a-InGaZnO4 (cooling rate 270 K/ps), Ga atom (bonded to 4 O; 2.37 Å from the defect) at interstitial H (charge -1; as a hydroxyl; nearest metals Ga at 2.4 Å, In at 2.6 Å, In at 2.6 Å, Zn at 3.0 Å and Ga at 3.2 Å)
functional: HSE06 on r2SCAN geometries
remark: such values missed their lab check; a learned potential made the glass; it may ionize in a larger cell; metals trap two of the electrons, and in HSE06 such forms are almost never as stable as charge +1; includes a lasting rearrangement of the glass
quadrupole coupling C_Q of ⁷¹Ga: 18.6 MHz